DFT results

[HSE06 (relaxed in HSE06) + transition-state theory with r²SCAN prefactors] oxygen vacancy in low-density amorphous InGaZnO4 (4.75 g/cm³), 168-atom sample no. 1 (remark: a learned potential made the glass; not checked against measurements): log10 of the defect's diffusivity in cm²/s (at 100 °C, Fermi level at the conduction band minimum, with trapping at charge 0) = -31.0, log10 of the defect's diffusivity in cm²/s (at 200 °C, Fermi level at the conduction band minimum, with trapping at charge 0) = -24.7, log10 of the defect's diffusivity in cm²/s (at 300 °C, Fermi level at the conduction band minimum, with trapping at charge 0) = -20.5, log10 of the defect's diffusivity in cm²/s (at 400 °C, Fermi level at the conduction band minimum, with trapping at charge 0) = -17.6
[ωB97X-D3(BJ)] transition state for the gas-phase ligand-exchange reaction TiF4 + SiH(CH3)3 → TiHF3 + SiF(CH3)3, singlet path: Si-F distance (forming bond) = 1.93 Å, Si-F Mayer bond order (forming bond) = 0.47
[transition-state theory on optB88-vdW//r²SCAN+rVV10] methylated amorphous SiO2 as a model for SiOCH, with 2.8 Si–CH3 nm⁻² and 1.4 OH nm⁻², reaction Hthd → thd* + H* (by O-H scission, opening one of the surface's Si-O bonds; Hthd = 2,2,6,6-tetramethyl-3,5-heptanedione (enol)), 1.45 nm² cell, gas at 10 Pa (remark: r2SCAN+rVV10 missed its lab check on sticking probabilities; one patch of a glass that a learned potential made; the product can fall back, so it assumes a further step that takes 1 s; the slab may have a lower form; with estimated vibrations): log10 of the net rate per site in s⁻¹, ignoring competing reactions (150 °C) = -15.2, log10 of the net rate per site in s⁻¹, ignoring competing reactions (250 °C) = -15.0, log10 of the net rate per site in s⁻¹, ignoring competing reactions (350 °C) = -15.1, log10 of the net rate per site in s⁻¹, ignoring competing reactions (450 °C) = -15.2
[rev-vdW-DF2] Mg substituting for one Mo atom 4.0 Å beneath the stepped Mo(321) surface (remark: this method missed its lab check on pure metals): substitution energy (Mg taken from solid Mg, Mo returned to solid Mo) = 0.78 eV
[r2SCAN] an extra Ti atom in amorphous Ti47N33O20, relaxed from the largest voids, mean over sites (remark: a learned potential made the glass): Bader charge of Ti (at rest) = 1.65 e, Bader volume of Ti (at rest) = 9.2 Å³, magnetic moment of Ti (at rest) = 0.0 μB, distance from Ti to its nearest atom (at rest) = 2.02 Å
[r²SCAN+rVV10] monolayer SnTe (SnS type), at +4% strain along the armchair axis with the other axis held, relaxed from a polar start (remark: not checked against measurements): lattice constant along the armchair axis = 4.789 Å, lattice constant along the zigzag axis = 4.501 Å, thickness between its outer atomic planes = 2.95 Å, polar displacement of the metals along the armchair axis = 0.350 Å, in-plane 2D polarization = 301 pC/m, effective charge of a metal atom over its polar displacement = 5.8 e
[RPBE//r²SCAN+rVV10] initially bare NiAl(110), after adsorbing 8.7 F per nm², reaction F(g) → F(surface), 0.92 nm² cell (remark: r2SCAN+rVV10 missed its lab check; a rebuilt layer, which a real surface needn't reach): mean reaction energy (from zero up to this coverage) = -4.79 eV
[harmonic transition-state theory on optB88-vdW//rev-vdW-DF2] dissociation of adsorbed BH into adsorbed B and H on Rh(211) (remark: the same calculation in rev-vdW-DF2 missed its lab check on barriers; no saddle was found on the path): log10 of the backward rate constant in s⁻¹ (300 °C, per site at unit coverages) = 10.5
[rev-vdW-DF2] Ru(hfac)2 adsorbed on Ru(0001), hfac: hexafluoroacetylacetonate: net Bader charge on the adsorbate = -2.05 e, work function change on adsorption (one adsorbate per 1.59 nm²) = 0.16 eV, highest harmonic wavenumber of the adsorbate = 3068 cm-1
[r²SCAN ΔSCF] sapphire (aluminum(III) oxide), fluorine–gallium defect pair (F_O–Ga_Al), charge +1, atom: F with 3 Al at 1.92 to 2.18 Å and 1 Ga at 2.27 Å, part of the defect (remark: such values missed their lab check, which had only other elements): core-level F 1s binding-energy shift (relative to F on O's site at charge +1) = -0.19 eV, initial-state part of the F 1s shift (relative to F on O's site at charge +1) = -0.16 eV, final-state (screening) part of the F 1s shift (relative to F on O's site at charge +1) = -0.03 eV
[ωB97X-D3(BJ)] transition state for the gas-phase ligand-exchange reaction WF6 + Al(CH3)3 → W(CH3)F5 + Al(CH3)2F, singlet path: Al-F distance (forming bond) = 1.97 Å, Al-F Mayer bond order (forming bond) = 0.31
[ωB97M-V//ωB97X-D3(BJ)] the gas-phase dissociation Te(SiMe3)Cl⁻ → Te(SiMe3) + Cl⁻ (remark: not checked against measurements): dissociation energy at 0 K = 0.74 eV